First-principles data

crystal; space group; system; method; remark; result
amorphous In-Ga-O with In:Ga = 3:1; -; O atom (bonded to 4 In at 2.09 to 2.31 Å), pristine structure from quench run 8; LAK on r2SCAN geometries; "such values missed their lab check; a learned potential made the glass"; ¹⁷O quadrupolar coupling constant C_Q 1.27 MHz
SiH₂I₂ on Si-terminated TaSi₂(101̄2) with 7.9 preadsorbed CH₃ per nm²; -; lateral cell area: 1.53 nm²; rev-vdW-DF2; "this method missed its lab check on clean surfaces; the surface itself rearranges; an adsorbed state may be short-lived; it may split as it lands; the layer has a lower arrangement that the search missed; it binds differently on the clean surface"; change in adsorption energy relative to the clean surface (positive = weaker binding) 0.71 eV
N on O's site with added H near the interface of amorphous Al2O3 on amorphous InGaZnO4; -; 2.7 Å into the amorphous InGaZnO4 from interface 2; r2SCAN; "one site in one model; shallow levels aren't counted; the passivant doesn't stay bonded at the defect; a nearby site is lower; a lower state of another sort isn't counted; includes a wider rearrangement of the stack; a more oxidized form may be more stable; its depth differs with its charge"; thermodynamically stable charge state with EF at the valence band maximum of amorphous InGaZnO₄ 6 e
(1̄11) facet of monoclinic HfO₂ hydroxylated to 2.3 terminal and 2.3 bridging OH sites per nm²; -; those unreacted O-H bonds that were held in place (4 per cell) around the step OH* + MeSO3H → O3SMe* + H2O, A_cell = 1.3 nm²; finite-field PBEsol; "not checked against measurements; the product may have lower forms; each bond is taken as a local mode"; combined infrared band strength of their stretches following the step, for polarisation normal to the surface 79 km/mol
isolated Re adatom on the bare TaC(100) surface; -; -; r2SCAN+rVV10; functionals disagree on its spin; "shortest distance to an C atom at the most stable adsorption site 1.87 angstrom; height h at the preferred adsorption site, above the top atom of the clean surface 1.71 angstrom; Bader charge at the preferred adsorption site -0.28 e; adatom spin moment magnitude (Hirshfeld) at the preferred adsorption site 1.53 μB"
α-quartz SiO2; P3221; S on O's site next to Zr on Si's site, charge +1, spin 1/2, about C1 symmetry, nucleus: Zr with 5 O at 1.90 to 2.57 Å and 1 S at 2.75 Å, part of the defect, 2.75 Å from the atom with the most spin; HSE06; the isotropic part lacks core polarization; ⁹¹Zr dipolar hyperfine term T (A∥ = a_iso + 2T) 0.34 MHz
romarchite (tin monoxide); -; Pt in an interstitial position; DD-RSH-CAM; -; d_min(Pt–Sn), q = +1 2.50 angstrom
amorphous In-Ga oxide (In:Ga = 2:1); -; "hydroxyl's O at interstitial H (charge -1; with two electrons trapped on metals)"; LAK ΔSCF on r2SCAN geometries; "a learned potential made the glass; without the cell's charged background, about 0.2 eV higher per unit of positive charge; most sites may ionize in a larger cell; some sites aren't minima in HSE06; some sites include a lasting rearrangement of the glass; most sites are probably less stable than at charge +1"; site-averaged oxygen 1s core-electron binding energy shift (ΔCEBE) for the 4 sites bonded to 1 indium and 1 gallium atoms, relative to the oxygen mean in the defect-free film 1.42 eV
Nb₄N₃; No. 139; Mg in an interstitial position; RPBE on r2SCAN geometries; not checked against measurements; solution energy of Mg relative to bulk Mg 6.63 eV
perovskite SrZrO3 with 1 Bi for Sr and 1 Na for Sr in 8 formula units; -; lowest arrangement found, stress-free, space group P1, pseudocubic axes a ≤ b ≤ c; PBEsol on r2SCAN+rVV10 geometries; "not checked against measurements; functionals give different space groups"; "a-axis Born effective charge averaged over the O atoms -2.85 e; average Born effective charge of O along the b axis -2.80 e; average c-axis Born charge of oxygen -2.79 e"
the reaction MoOCl3* → MoOCl2* + Cl* on Mo(110) precovered with 10.7 CO per nm²; -; 1.12 nm² cell; harmonic transition-state theory on RPBE//rev-vdW-DF2; "the saddle has no imaginary mode on a rigid slab; may be too fast, as any rise to the separated fragments isn't counted"; log10 of the reactive sticking probability at 300 °C, assuming no blocking by the layer -32.1
elementary step SiIN(CH₃)₂* + * → N(CH₃)₂* + SiI* on Si-terminated Mo₅Si₃(110); -; -; r2SCAN+rVV10//rev-vdW-DF2; not checked against measurements; ΔE_rxn (species adsorbed separately) -0.41 eV
BaF₂(111) surface; -; reaction Ba* + 2 F* + 2 SiI4(g) → Ba vacancy + BaI2(g) + 2 SiFI3(g) at a top Ba atom (originally bonded to 7 F), A = 1.48 nm² per surface cell; rev-vdW-DF2//r2SCAN+rVV10; r2SCAN+rVV10 missed its lab check on which materials etch; ΔE_overall per atom removed 4.08 eV
amorphous mixed oxide of indium, gallium and zinc in the atomic proportions 3:1:2; -; "O atom (bonded to 2 In and 2 Zn; 3.08 Å from the defect) at interstitial H (charge -1; as H on metal; nearest metals Zn at 1.7 Å, In at 1.9 Å, In at 2.2 Å, In at 2.8 Å and In at 3.2 Å)"; LAK on r2SCAN geometries; "such values missed their lab check; a learned potential made the glass; usually not the lowest form at this charge"; ¹⁷O quadrupolar coupling constant C_Q 1.64 MHz
transition state of the gas-phase ligand exchange Cu(P(CH3)3)(acac) + Al(CH3)3 → Cu(P(CH3)3)(CH3) + Al(acac)(CH3)2; -; "singlet path; acac: acetylacetonate"; ωB97X-D3(BJ); -; "Al···O separation in the nascent bond 1.82 angstrom; Mayer bond order of the forming Al-O bond 0.96"
XeF₂ on the (111) face of fluorinated bixbyite In₂O₃ with 3.4 bridging F/nm²; -; not dissociated, surface concentration 0.56E14 cm-2; r2SCAN+rVV10; at best metastable, as a reacted form is lower in r2SCAN+rVV10; "total Bader charge summed over the adsorbate atoms, net of nuclear charge 0.02 e; shift in the local vacuum level above the surface upon adsorption -0.28 eV"